dissociative ionization of gaseous MoClBr3 into MoBr3 + Cl⁺ + 2 e⁻ by electron impact
functional: PBE0-D3(BJ)//ωB97X-D3(BJ)
remark: not checked against measurements
thermochemical threshold energy at 0 K: 16.44 eV